Computed values

| crystal | system | functional | remark | d33,f (clamped film, out-of-plane) [pm/V] |
|---|---|---|---|---|
| (Zn, Si)-codoped w-AlN with Zn on 16.7% and Si on 16.7% of cation sites | (0001)-oriented film at -2% biaxial strain, single Al32Zn8Si8N48 special quasirandom structure, monodomain | r2SCAN+rVV10 | this method missed its lab check | 2.01 |
| HfO2, polar orthorhombic phase (Pca21) | (011)-oriented film, ε = 0% (biaxial), monodomain, x1 along the long cell axis, x3 along P referenced to fluorite | r2SCAN | not checked against measurements | -1.37 |
| w-AlN with 6.25% O on the anion sublattice and 2.08% compensating vacancies on the cation sublattice | (0001) film at +3% biaxial strain, Al47N45O3 cell, single domain | LDA | the same calculation in r2SCAN+rVV10 missed its lab check | 9.13 |
| GaN in the wurtzite structure | (0001) film with ε_xx = ε_yy = -3% in the film plane, single domain | r2SCAN | not checked against measurements | 0.93 |
| Hf0.5Zr0.5O2:Ga (Pca2₁, 6.25% cation-site substitution, 1.56% of O sites vacant for charge balance) | film orientation (001), biaxial strain -2%, alloy model: one Hf15Zr15Ga2O63 SQS, domain state: single, tensor axes: 1 = long axis, 3 = P direction from the fluorite reference | r2SCAN+rVV10 | not checked against measurements | -1.10 |
| (Mg, Hf)-codoped w-GaN with Mg on 16.7% and Hf on 16.7% of cation sites | (0001)-oriented film at -2% biaxial strain, single Ga32Mg8Hf8N48 special quasirandom structure, monodomain | r2SCAN+rVV10 | this method missed its lab check | 3.57 |
| polar orthorhombic (Pca21) ZrO2 | (011) film at -3% biaxial strain, single domain, axis 1 the long one and 3 along the polarization as counted from fluorite | r2SCAN | not checked against measurements | -0.96 |
| Hf0.5Zr0.5O2:Al (Pca2₁, 6.25% cation-site substitution, 1.56% of O sites vacant for charge balance) | film orientation (001), biaxial strain -1%, alloy model: one Hf15Zr15Al2O63 SQS, domain state: single, tensor axes: 1 = long axis, 3 = P direction from the fluorite reference | r2SCAN+rVV10 | not checked against measurements | -3.10 |
| wurtzite Al0.75Sc0.25N with Y on 8.33% of the cation sites | (0001) film at -1% biaxial strain, one quasi-random Al32Sc12Y4N48 cell, single domain | r2SCAN | the same calculation in r2SCAN+rVV10 missed its lab check | 8.40 |
| wurtzite Al0.67Sc0.33N containing 16.7 at.% lanthanum relative to total cations | (0001)-oriented film at -2% biaxial strain, single Al24Sc16La8N48 special quasirandom structure, monodomain | r2SCAN+rVV10 | this method missed its lab check | 7.46 |
| (Mg, Hf)-codoped w-AlN with Mg on 16.7% and Hf on 16.7% of cation sites | (0001)-oriented film at 0% biaxial strain, single Al32Mg8Hf8N48 special quasirandom structure, monodomain | LDA | the same calculation in r2SCAN+rVV10 missed its lab check | 11.96 |
| HfO2:Sr (Pca2₁, 3.12% cation-site substitution, 1.56% of O sites vacant for charge balance) | film orientation (111), biaxial strain -3%, alloy model: one Hf31SrO63 SQS, domain state: single, tensor axes: 1 = long axis, 3 = P direction from the fluorite reference | r2SCAN+rVV10 | not checked against measurements | -4.12 |
| wurtzite AlN containing 16.7 at.% gadolinium relative to total cations | (0001)-oriented film at +2% biaxial strain, single Al40Gd8N48 special quasirandom structure, monodomain | LDA | the same calculation in r2SCAN+rVV10 missed its lab check | 8.62 |
| Hf0.5Zr0.5O2:Y (Pca2₁, 12.5% cation-site substitution, 3.12% of O sites vacant for charge balance) | film orientation (001), biaxial strain +2%, alloy model: one Hf14Zr14Y4O62 SQS, domain state: single, tensor axes: 1 = long axis, 3 = P direction from the fluorite reference | r2SCAN+rVV10 | not checked against measurements | -4.61 |
| wurtzite AlN containing 16.7 at.% boron relative to total cations | (0001)-oriented film at -2% biaxial strain, single Al40B8N48 special quasirandom structure, monodomain | r2SCAN+rVV10 | this method missed its lab check; linear only in small strains; functionals disagree widely | -2.59 |
| polar orthorhombic (Pca21) HfO2 with Sc on 6.25% of the cation sites and compensating vacancies on 1.56% of the O sites | (111) film at -1% biaxial strain, one quasi-random Hf30Sc2O63 cell, single domain, axis 1 the long one and 3 along the polarization as counted from fluorite | r2SCAN | not checked against measurements | -1.93 |
| wurtzite AlN containing 25 at.% scandium relative to total cations | (0001)-oriented film at -3% biaxial strain, single Al36Sc12N48 special quasirandom structure, monodomain | LDA | not checked against measurements | 4.83 |
| ZrO2:In (Pca2₁, 6.25% cation-site substitution, 1.56% of O sites vacant for charge balance) | film orientation (111), biaxial strain +2%, alloy model: one Zr30In2O63 SQS, domain state: single, tensor axes: 1 = long axis, 3 = P direction from the fluorite reference | LDA | not checked against measurements | 0.87 |
| HfO2:Mg (Pca2₁, 3.12% cation-site substitution, 1.56% of O sites vacant for charge balance) | film orientation (111), biaxial strain +1%, alloy model: one Hf31MgO63 SQS, domain state: single, tensor axes: 1 = long axis, 3 = P direction from the fluorite reference | PBEsol | not checked against measurements | -0.96 |
| (Zn, Ti)-codoped w-AlN with Zn on 8.33% and Ti on 8.33% of cation sites | (0001)-oriented film at -3% biaxial strain, single Al40Zn4Ti4N48 special quasirandom structure, monodomain | LDA | the same calculation in r2SCAN+rVV10 missed its lab check | 2.98 |
| wurtzite GaN containing 16.7 at.% lanthanum relative to total cations | (0001)-oriented film at +1% biaxial strain, single Ga40La8N48 special quasirandom structure, monodomain | r2SCAN | the same calculation in r2SCAN+rVV10 missed its lab check | 3.55 |
| Ce-alloyed polar Pca2₁ Hf0.5Zr0.5O2 with Ce on 12.5% of cation sites | film orientation (001), biaxial strain +2%, alloy model: one Hf14Zr14Ce4O64 SQS, domain state: single, tensor axes: 1 = long axis, 3 = P direction from the fluorite reference | r2SCAN | not checked against measurements | -6.96 |
| polar orthorhombic (Pca21) ZrO2 with Ge on 6.25% of the cation sites | (111) film at +1% biaxial strain, one quasi-random Zr30Ge2O64 cell, single domain, axis 1 the long one and 3 along the polarization as counted from fluorite | PBEsol | not checked against measurements | -1.82 |
| wurtzite AlN containing 33.3 at.% gadolinium relative to total cations | (0001)-oriented film at -1% biaxial strain, single Al32Gd16N48 special quasirandom structure, monodomain | r2SCAN+rVV10 | this method missed its lab check | 6.31 |